Computed values

hybrid DFT (HSE06) run on InAl3P2Sb2 (Cm), -1% biaxial strain in the (001) plane finished: lowest optical phonon at the zone centre (negative if imaginary) = 54.19 cm⁻¹
optB88-vdW run on orthorhombic germanium monosulfide (Pmn2_1) finished: lowest optical phonon at the zone centre (negative if imaginary) = 74.98 cm⁻¹
PET-OMat-S (machine-learned potential) run on tetragonal Ba2HfS2Te2 (I4/mmm) finished: lowest optical phonon at the zone centre (negative if imaginary) = 46.89 cm⁻¹
DFT (PBEsol) run on triclinic scandium dioxide (P-1), +3% uniaxial deformation along [001] finished: lowest optical phonon at the zone centre (negative if imaginary) = 62.99 cm⁻¹